Calculated properties

| formula | space group | theory | remark | ΔH_mix relative to WO3 (P4/nmm) and WS3 (P4/nmm) [meV per atom] |
|---|---|---|---|---|
| W2SO5 | P4mm | revTPSS | doubtful: it includes the strain energy of another functional's geometry | 25.90 |